Computed values

With Stillinger-Weber (force field), we obtain for Zn3S2Te in I-4m2 a lowest zone-centre optic mode frequency (negative when imaginary) of 90.06 1/cm. With EAM (force field), we obtain for Al4 Cu1 Pt3 in R3 a lowest zone-centre optic mode frequency (negative when imaginary) of 50.13 1/cm. Calculations on Br6 K2 Os1 in Fm-3m with MACE-MPA-0 (machine-learned potential) yield a lowest zone-centre optic mode frequency (negative when imaginary) of -26.07 1/cm. With DFT-PBE, we obtain for Ca1 P2 Zn2 in P-3m1 a lowest zone-centre optic mode frequency (negative when imaginary) of 59.79 1/cm. With PET-MAD-S 1.6+D3(BJ) (machine-learned potential), we obtain for Ga1 In3 N6 Sc2 in Cm a lowest zone-centre optic mode frequency (negative when imaginary) of 69.05 1/cm. Calculations on Cd5SeTe4 in R3m with PET-OMAD-S (machine-learned potential) yield a lowest zone-centre optic mode frequency (negative when imaginary) of 21.07 1/cm. Calculations on Au1 In1 Ni1 Sn1 in P3m1 with MACE-MPA-0 (machine-learned potential) yield a lowest zone-centre optic mode frequency (negative when imaginary) of 82.59 1/cm. With PET-OMAD-S (machine-learned potential), we obtain for TlInSSe in P4/mmm a lowest zone-centre optic mode frequency (negative when imaginary) of 33.74 1/cm.